Calculated properties

La<sub>3</sub>Rh<sub>4</sub>Ge<sub>4</sub> (Immm, orthorhombic) (r²SCAN geometry, a < b < c setting) was studied in r2SCAN meta-GGA, where its product ρλ of resistivity and mean free path (constant mean free path, along a) equals 16.7 ×10⁻¹⁶ Ω m², its product ρλ of resistivity and mean free path (constant mean free path, along b) equals 20.5 ×10⁻¹⁶ Ω m², its product ρλ of resistivity and mean free path (constant mean free path, along c) equals 49.2 ×10⁻¹⁶ Ω m² and its product ρλ of resistivity and mean free path (constant mean free path, from the conductivity's mean over directions) equals 23.2 ×10⁻¹⁶ Ω m². Lu<sub>2</sub>Ni<sub>2</sub>In (Cmmm, orthorhombic) (in the setting with a < b) was studied in RPBE (remark: not checked against measurements), where its product ρλ of resistivity and mean free path (constant mean free path, along a) equals 10.1 ×10⁻¹⁶ Ω m², its product ρλ of resistivity and mean free path (constant mean free path, along b) equals 26.9 ×10⁻¹⁶ Ω m², its product ρλ of resistivity and mean free path (constant mean free path, along c) equals 11.8 ×10⁻¹⁶ Ω m² and its product ρλ of resistivity and mean free path (constant mean free path, averaged over directions) equals 13.6 ×10⁻¹⁶ Ω m².